Simulation summary

(0 1 0)-oriented Sc3Cu surface (Immm), 7.1 Å thin film by DFT-PBEsol => work function Φ 3.54 eV
MgAg2GeO4 (I-4) by MACE-MPA-0 (machine-learned potential) => ΔEf -1.47 eV/atom